{"compound": "As4Ir3La2Pd", "space_group": "P-4m2, tetragonal", "method": "r2SCAN meta-GGA", "interband ε2 (0.5 eV)": 72, "interband ε2 (0.75 eV)": 36, "interband ε2 (1 eV)": 22, "interband ε2 (1.25 eV)": 19, "interband ε2 (1.5 eV)": 18, "interband ε2 (2 eV)": 11}
{"compound": "La2PtSe", "space_group": "R-3m, rhombohedral", "method": "r2SCAN+rVV10", "mean Bader charge (La) [e]": 1.60, "mean Bader charge (Pt) [e]": -1.82, "mean Bader charge (Se) [e]": -1.38}
{"compound": "Ca2Pd3Zn", "space_group": "R-3m", "method": "r2SCAN meta-GGA", "nearest neighbours (Pd–Zn) [Å]": 2.62, "nearest neighbours (Ca–Pd) [Å]": 3.01}
{"compound": "PtRu3Y4", "space_group": "P4/mmm, tetragonal", "system": "Ru-99 Moessbauer spectrometry", "method": "r2SCAN meta-GGA", "mean isomer shift against Ru metal [mm/s]": -0.22}
{"compound": "MoSe2Te6W3", "space_group": "P-6m2, hexagonal", "method": "r2SCAN+rVV10 shifted to the HSE06 gap", "calculated onset above band gap [eV]": 0.77, "onset of direct absorption at 10 per μm [eV]": 1.69, "direct absorption at 589 nm [per μm]": 28, "efficiency of an ideal solar cell 0.5 μm thick by direct absorption [%]": 10.6}
{"compound": "Ga3Ru2Y", "space_group": "Cmcm, orthorhombic", "method": "r2SCAN meta-GGA", "mean Bader charge (Y) [e]": 1.70, "mean Bader charge (Ru) [e]": -0.87, "mean Bader charge (Ga) [e]": 0.02}
{"compound": "AlPtY4Zn2", "space_group": "R-3m, rhombohedral", "method": "r2SCAN meta-GGA", "states at the Fermi level [per eV per atom]": 0.47}
{"compound": "Cu2S4Ti", "space_group": "Imma, orthorhombic", "method": "r2SCAN meta-GGA", "nearest neighbours (Cu–S) [Å]": 2.26, "nearest neighbours (Ti–S) [Å]": 2.37}
{"compound": "IrLa2Pt", "space_group": "P2_1/m, monoclinic", "method": "r2SCAN meta-GGA", "absorption of a small sphere in water (400 to 700 nm) [μm²/μm³]": 11, "absorption of a small sphere in water (700 to 1350 nm) [μm²/μm³]": 5.3}
{"compound": "FeH6N2O4P", "space_group": "P2_1/c, monoclinic", "method": "HSE06 hybrid DFT", "calculated band gap [eV]": 3.96}
{"compound": "BaLa5Zn4", "space_group": "P4/mmm, tetragonal", "method": "r2SCAN meta-GGA", "magnetisation [T]": 0.078, "spin polarisation at Fermi level [%]": 19}
{"compound": "Cs2CeGe3O9", "space_group": "P63/m", "method": "r2SCAN shifted to the HSE06 gap", "refractive index at 589 nm (across c)": 1.74, "refractive index at 589 nm (along c)": 1.79}
{"compound": "GaGe3Zr4", "space_group": "Pm, monoclinic", "method": "r2SCAN meta-GGA", "colour CIELAB (L*)": 74, "colour CIELAB (a*)": 1, "colour CIELAB (b*)": 1, "colour CIELAB (C*)": 2}
{"compound": "MgPd9Sc2", "space_group": "P4/mmm, tetragonal", "method": "r2SCAN meta-GGA", "volume [Å³/atom]": 15.5}
{"compound": "CuLa5Ni4O20Sr5", "space_group": "P1, triclinic", "method": "r2SCAN+U", "site moments (Cu) [μB]": -0.86}
{"compound": "AlSn2Sr", "space_group": "P2_1/m, monoclinic", "method": "r2SCAN meta-GGA", "resistivity times mean free path along worst axis [×10⁻¹⁶ Ω m²]": 153}